First-principles data

Formula & Functional & Remark & Result \\
\hline
the gas-phase ligand exchange Al(CH3)2Cl + Al(N(CH3)2)3 → Al(N(CH3)2)(CH3)Cl + Al(N(CH3)2)2(CH3) & collision theory for hard spheres 5 Å across & not checked against measurements; no saddle was found, and the real rate may be far lower; the pair may be trapped as a complex & upper-bound log₁₀[k$_∞$(100 °C)/(cm³ molec⁻¹ s⁻¹)] -9.5; upper-bound log₁₀[k$_∞$(200 °C)/(cm³ molec⁻¹ s⁻¹)] -9.5; upper-bound log₁₀[k$_∞$(300 °C)/(cm³ molec⁻¹ s⁻¹)] -9.5; upper-bound log₁₀[k$_∞$(400 °C)/(cm³ molec⁻¹ s⁻¹)] -9.4 \\
gas-phase ligand exchange Ni(CH2CHCH2)Cp + Al(N(CH3)2)3 → Ni(N(CH3)2)Cp + Al(CH2CHCH2)(N(CH3)2)2 & collision-limit rate theory on PW6B95-D3(BJ)//ωB97X-D3(BJ) & not checked against measurements; no saddle was found, and the real rate may be far lower; one step's saddle wasn't found in DFT; needs a change of spin, so may be far slower & singlet-channel upper bound on log₁₀[k$_∞$(100 °C)/(cm³ molecule⁻¹ s⁻¹)] -22.7; singlet-channel upper bound on log₁₀[k$_∞$(200 °C)/(cm³ molecule⁻¹ s⁻¹)] -19.4; singlet-channel upper bound on log₁₀[k$_∞$(300 °C)/(cm³ molecule⁻¹ s⁻¹)] -17.2; singlet-channel upper bound on log₁₀[k$_∞$(400 °C)/(cm³ molecule⁻¹ s⁻¹)] -15.7 \\
the gas-phase ligand exchange NiHCl + AlH3 → NiH2 + AlH2Cl & collision-limit rate theory on PBE0-D3(BJ)//ωB97X-D3(BJ) & not checked against measurements; no saddle was found, and the real rate may be far lower; a ground state's spin is unsure; the pair may be trapped as a complex & upper-bound log₁₀[k$_∞$(100 °C)/(cm³ molec⁻¹ s⁻¹)] -9.3; upper-bound log₁₀[k$_∞$(200 °C)/(cm³ molec⁻¹ s⁻¹)] -9.3; upper-bound log₁₀[k$_∞$(300 °C)/(cm³ molec⁻¹ s⁻¹)] -9.3; upper-bound log₁₀[k$_∞$(400 °C)/(cm³ molec⁻¹ s⁻¹)] -9.2 \\
gas-phase abstraction pathway from Ta(CH$_3$)$_3$Cl$_2$ + SiCl$_3$ to Ta(CH$_3$)$_3$Cl + SiCl$_4$ & collision-limit rate theory on PBE0-D3(BJ)//ωB97X-D3(BJ) & not checked against measurements; no saddle was found, and the real rate may be far lower; a second search found a slower path, over a saddle; strong spin-orbit coupling is left out & upper-bound log₁₀[k$_∞$(100 °C)/(cm³ molec⁻¹ s⁻¹)] -9.6; upper-bound log₁₀[k$_∞$(200 °C)/(cm³ molec⁻¹ s⁻¹)] -9.6; upper-bound log₁₀[k$_∞$(300 °C)/(cm³ molec⁻¹ s⁻¹)] -9.5; upper-bound log₁₀[k$_∞$(400 °C)/(cm³ molec⁻¹ s⁻¹)] -9.5 \\
homogeneous gas-phase protolytic reaction between RhHCl$_2$ and H$_2$ producing RhH$_2$Cl and HCl & collision-limit rate theory on PW6B95-D3(BJ)//ωB97X-D3(BJ) & the same calculation in ωB97M-V missed its lab check on rates; no saddle was found, and the real rate may be far lower; one step's saddle wasn't found in DFT; the pair may lose H2 instead; needs a change of spin, so may be far slower & singlet-channel upper bound on log₁₀[k$_∞$(100 °C)/(cm³ molecule⁻¹ s⁻¹)] -12.0; singlet-channel upper bound on log₁₀[k$_∞$(200 °C)/(cm³ molecule⁻¹ s⁻¹)] -11.3; singlet-channel upper bound on log₁₀[k$_∞$(300 °C)/(cm³ molecule⁻¹ s⁻¹)] -10.8; singlet-channel upper bound on log₁₀[k$_∞$(400 °C)/(cm³ molecule⁻¹ s⁻¹)] -10.5 \\
metathesis reaction Ta(CH$_3$)$_2$I$_3$ + Al(CH$_3$)$_3$ → Ta(CH$_3$)$_3$I$_2$ + Al(CH$_3$)$_2$I in the gas phase & collision-limit rate theory on ωB97M-V//ωB97X-D3(BJ) & not checked against measurements; no saddle was found, and the real rate may be far lower; one step's saddle wasn't found in DFT & upper-bound log₁₀[k$_∞$(100 °C)/(cm³ molec⁻¹ s⁻¹)] -9.6; upper-bound log₁₀[k$_∞$(200 °C)/(cm³ molec⁻¹ s⁻¹)] -9.5; upper-bound log₁₀[k$_∞$(300 °C)/(cm³ molec⁻¹ s⁻¹)] -9.5; upper-bound log₁₀[k$_∞$(400 °C)/(cm³ molec⁻¹ s⁻¹)] -9.4 \\
the gas-phase oxidative addition Rh(MeCp) + PH3 → RhH(MeCp)(PH2) & collision theory for hard spheres 5 Å across & not checked against measurements; no saddle was found, and the real rate may be far lower; needs a change of spin, so may be far slower; may be far slower at low pressure & singlet-channel upper bound on log₁₀[k$_∞$(100 °C)/(cm³ molecule⁻¹ s⁻¹)] -9.4; singlet-channel upper bound on log₁₀[k$_∞$(200 °C)/(cm³ molecule⁻¹ s⁻¹)] -9.3; singlet-channel upper bound on log₁₀[k$_∞$(300 °C)/(cm³ molecule⁻¹ s⁻¹)] -9.3; singlet-channel upper bound on log₁₀[k$_∞$(400 °C)/(cm³ molecule⁻¹ s⁻¹)] -9.3 \\
metathesis reaction HfF$_4$ + In(CH$_3$)$_3$ → Hf(CH$_3$)F$_3$ + In(CH$_3$)$_2$F in the gas phase & collision-limit rate theory on PBE0-D3(BJ)//ωB97X-D3(BJ) & not checked against measurements; no saddle was found, and the real rate may be far lower & upper-bound log₁₀[k$_∞$(100 °C)/(cm³ molec⁻¹ s⁻¹)] -21.9; upper-bound log₁₀[k$_∞$(200 °C)/(cm³ molec⁻¹ s⁻¹)] -19.1; upper-bound log₁₀[k$_∞$(300 °C)/(cm³ molec⁻¹ s⁻¹)] -17.3; upper-bound log₁₀[k$_∞$(400 °C)/(cm³ molec⁻¹ s⁻¹)] -16.0 \\